Calculated properties

We ran harmonic transition-state theory on rev-vdW-DF2 on the reaction Cu(P(CH3)3)(acac)* → Cu(acac)* + P(CH3)3* on Al-terminated θ-CuAl2(001) precovered with 5.5 CH3 per nm² (1.83 nm² cell, acac: acetylacetonate) (remark: this method missed its lab check on clean surfaces' barriers; the surface itself rearranges; the layer rearranges into a higher form than its reference, and a lower one may exist; it may split as it lands; the saddle has no imaginary mode on a rigid slab; may be too fast, as any rise to the separated fragments isn't counted; further bonds break past the saddle) and found that its log10 of the forward rate constant in s⁻¹ (200 °C) is -4.7, its log10 of the forward rate constant in s⁻¹ (300 °C) is -1.9 and its log10 of the forward rate constant in s⁻¹ (400 °C) is 0.1.